r2SCAN gives SnInAgSc (space group No. 47) a CIE L* of 83, a CIE a* of -1, a b* coordinate in CIELAB colour space of 7 and a metric chroma C*ab of 7.
r2SCAN gives SrFeCoP2 (space group I-4m2) a CIE L* of 72, a CIE a* of 1, a b* coordinate in CIELAB colour space of 8 and a metric chroma C*ab of 8.
r2SCAN predicts that IrRuCoW (space group No. 47) has a CIE L* of 86, a CIE a* of 0.00, a b* coordinate in CIELAB colour space of 3 and a metric chroma C*ab of 3.
r2SCAN gives Zn4MgBa2Ge3 (space group No. 115) a CIE L* of 77, a CIE a* of -1, a b* coordinate in CIELAB colour space of 0.00 and a metric chroma C*ab of 1.
r2SCAN predicts that Ni5Mg6 (space group No. 71) has a CIE L* of 77, a CIE a* of 9, a b* coordinate in CIELAB colour space of 8 and a metric chroma C*ab of 12.
r2SCAN predicts that VMo2B2 (space group Cmmm) has a CIE L* of 77, a CIE a* of 3, a b* coordinate in CIELAB colour space of 1 and a metric chroma C*ab of 3.
r2SCAN predicts that Pt2Rh3Nb3 (space group No. 47) has a CIE L* of 84, a CIE a* of 0.00, a b* coordinate in CIELAB colour space of 2 and a metric chroma C*ab of 2.
r2SCAN gives CuPd3S (space group No. 4) a CIE L* of 81, a CIE a* of -1, a b* coordinate in CIELAB colour space of 6 and a metric chroma C*ab of 6.
r2SCAN gives ZnPt9Y2 (space group No. 123) a CIE L* of 81, a CIE a* of -3, a b* coordinate in CIELAB colour space of -6 and a metric chroma C*ab of 7.
r2SCAN gives ScAu6Si2 (space group P4/mmm) a CIE L* of 78, a CIE a* of 2, a b* coordinate in CIELAB colour space of 0.00 and a metric chroma C*ab of 2.
r2SCAN gives BiSnIn4 (space group No. 51) a CIE L* of 93, a CIE a* of -1, a b* coordinate in CIELAB colour space of -1 and a metric chroma C*ab of 1.
r2SCAN predicts that CaLaPt8Ga2 (space group P6/mmm) has a CIE L* of 81, a CIE a* of 3, a b* coordinate in CIELAB colour space of 1 and a metric chroma C*ab of 3.
r2SCAN predicts that Pt5Ca2Ge3 (space group No. 72) has a CIE L* of 76, a CIE a* of 3, a b* coordinate in CIELAB colour space of 5 and a metric chroma C*ab of 6.
r2SCAN predicts that Nb3InC (space group Cmcm) has a CIE L* of 76, a CIE a* of 2, a b* coordinate in CIELAB colour space of 0.00 and a metric chroma C*ab of 2.
r2SCAN gives HfTi2InB (space group P4/mmm) a CIE L* of 78, a CIE a* of -4, a b* coordinate in CIELAB colour space of -3 and a metric chroma C*ab of 5.
r2SCAN predicts that AuAg4Ca5 (space group No. 123) has a CIE L* of 83, a CIE a* of 2, a b* coordinate in CIELAB colour space of 11 and a metric chroma C*ab of 11.